Simulation summary

Within HSE06 on r2SCAN geometries, an O atom (bonded to 3 In at 2.10 to 2.12 Å) in a-In-Zn-O (cation ratio In:Zn = 5:1) (defect-free, quenched sample 6) (remark: such values missed their lab check; a learned potential made the glass) is found to have a quadrupole coupling C_Q of ¹⁷O of 5.16 MHz.
Within LAK on r2SCAN geometries, an O atom (bonded to 3 Ga; 3.70 Å from the defect) at interstitial H (charge -1; as a hydroxyl; nearest metals Ga at 2.3 Å, Ga at 2.5 Å, Ga at 2.6 Å, Ga at 2.7 Å and Ga at 2.7 Å) in a-In-Ga-O (cation ratio In:Ga = 1:5) (remark: such values missed their lab check; a learned potential made the glass; metals trap two of the electrons, and in HSE06 such forms are almost never as stable as charge +1; includes a lasting rearrangement of the glass) is found to have a quadrupole coupling C_Q of ¹⁷O of 6.09 MHz.
An O atom (bonded to 3 Ga at 1.82 to 2.01 Å) in a-Ga-Zn-O (cation ratio Ga:Zn = 5:1) (defect-free, quenched sample 3) was studied in DFT-r2SCAN (remark: such values missed their lab check; a learned potential made the glass), where its quadrupole coupling C_Q of ¹⁷O equals 6.83 MHz and its field-gradient asymmetry η equals 0.38.
An O atom (bonded to 2 In and 1 Ga; 3.92 Å from the defect) at interstitial H (charge -1; as H on metal; nearest metals In at 1.9 Å, In at 2.0 Å, Ga at 2.7 Å, In at 3.1 Å and Zn at 3.2 Å) in a-In–Ga–Zn–O with cation ratio In:Ga:Zn = 2:3:1 was studied in HSE06 on r2SCAN geometries (remark: such values missed their lab check; a learned potential made the glass; usually not the lowest form at this charge; includes a lasting rearrangement of the glass), where its quadrupole coupling C_Q of ¹⁷O equals 5.14 MHz.
An O atom (bonded to 2 In and 1 Ga; 2.41 Å from the defect) at an O vacancy (charge +2; the missing O was bonded to 2 In and 2 Ga; nearest metals In at 2.0 Å, Ga at 2.3 Å, Ga at 2.4 Å, In at 2.5 Å and In at 3.5 Å) in amorphous In-Ga oxide (In:Ga = 1:2) was studied in DFT-r2SCAN (remark: such values missed their lab check; a learned potential made the glass; the sign means little, as η is near 1), where its quadrupole coupling C_Q of ¹⁷O equals 5.26 MHz and its field-gradient asymmetry η equals 0.97.
An O atom (bonded to 3 In and 1 Ga at 1.93 to 2.28 Å) in a-In-Ga-O (cation ratio In:Ga = 2:1) (defect-free, quenched sample 7) was studied in DFT-r2SCAN (remark: such values missed their lab check; a learned potential made the glass), where its quadrupole coupling C_Q of ¹⁷O equals 3.20 MHz and its field-gradient asymmetry η equals 0.27.
An O atom (bonded to 3 In and 1 Zn; 3.86 Å from the defect) at interstitial H (charge +1; as a hydroxyl; nearest metals Zn at 2.3 Å, In at 2.6 Å, In at 2.7 Å, In at 2.7 Å and In at 2.8 Å) in a-In-Zn-O (cation ratio In:Zn = 2:1) was studied in LAK on r2SCAN geometries (remark: such values missed their lab check; a learned potential made the glass; the structure isn't a minimum in HSE06; the sign means little, as η is near 1), where its quadrupole coupling C_Q of ¹⁷O equals -1.07 MHz.
Within DFT-r2SCAN, an O atom (bonded to 1 In and 2 Ga; 2.58 Å from the defect) at interstitial H (charge -1; as H on metal; nearest metals Ga at 1.7 Å, Zn at 1.7 Å, Ga at 2.4 Å, In at 2.9 Å and In at 2.9 Å) in a-In–Ga–Zn–O with cation ratio In:Ga:Zn = 3:2:1 (remark: such values missed their lab check; a learned potential made the glass; usually not the lowest form at this charge) is found to have a quadrupole coupling C_Q of ¹⁷O of 4.76 MHz and a field-gradient asymmetry η of 0.62.